Simulation summary

Within r2SCAN on HSE06 geometries, a pair made of hydrogen at an interstitial site and carbon at a substitutional site in diamond cubic Si (charge 0, spin 1/2, about C3v symmetry, nucleus: Si with 1 H at 2.14 Å and 3 Si at 2.31 Å, with the most spin) is found to have a ∫(ρ↑ − ρ↓) dV over the atom's Voronoi cell of 0.430 electrons.
A pair made of a vacancy on the silicon sublattice and a vacancy on the carbon sublattice in 3C-SiC (space group F4̄3m) (3C polytype, charge 0, spin 1, about C3v symmetry, nucleus: Si with 4 C at 1.88 to 1.89 Å, 4.67 Å from the atom with the most spin, mean of 6 alike) was studied in r2SCAN on HSE06 geometries, where its ∫(ρ↑ − ρ↓) dV over the atom's Voronoi cell equals 0.005 electrons.
Within PBEsol on HSE06 geometries, Au on Hf's site in monoclinic HfO2 (space group P21/c) (charge 0, spin 1/2, about C1 symmetry, nucleus: Hf with 7 O at 2.07 to 2.16 Å, 2.07 Å from the atom with the most spin) (remark: this charge is never the stable one) is found to have a ∫(ρ↑ − ρ↓) dV over the atom's Voronoi cell of -0.013 electrons.